Simulation summary

## rock-salt MgS (#225)
PBEsol results
static dielectric constant: 14.6
experimental value: static permittivity = 11 (rock salt)

## SnTiSSe3, nanosheet, uniaxially strained by +2% along a shortest lattice vector, transverse dimensions unchanged
HSE06 results
work function Φ: 6.14 eV

## TaWRh3Cu (R3m)
r2SCAN results
electronic DOS in a window of about ±0.2 eV centered on the Fermi energy: 1.012 states/eV per atom

## Al2GaScN4 (#123)
HSE06 results
computed electronic band gap: 1.97 eV

## Mo3TaS8 (#25)
PBE+D3(BJ) results
electronic DOS in a window of about ±0.4 eV centered on the Fermi energy: 0.229 states/eV per atom

## Pb2ZrNbO6 (R3m)
LDA results
electronic DOS in a window of about ±0.2 eV centered on the Fermi energy: 0.346 states/eV per atom

## Al4Ni3 (#12)
PBEsol results
V/N: 12.4 Å³/atom

## MnO (#166), (0001) in-plane biaxial strain of -3%, no out-of-plane cell relaxation
PBE results
remark: doubtful: differences from other cells or methods may come from unequal k-meshes, smearings or other settings
maximum atom-resolved spin moment: 3.985 μ_B
experimental value: unstrained MnO (NaCl type, rhombohedrally distorted, R-3m): ordered moment = 4.7 μB (for Mn)

## ordered GeS0.5Se0.5, nanosheet, under an in-plane biaxial strain of +2%
PBEsol results
strain energy: 5.487 meV/atom
average in-plane stress (tensile positive): 1.218 N/m

## NiAuSn8 (C222)
r2SCAN results
formation energy per atom: -0.01 eV per atom

## BaSrHf2O6 (Imm2), +2.25% shear strain between [100] and [010]
MS2 results
electron effective mass m*: 0.57 m₀

## AlCdIr4B4 (#12)
vdW-DF2 results
remark: doubtful: it includes the strain energy of another functional's geometry
formation energy per atom: -0.15 eV per atom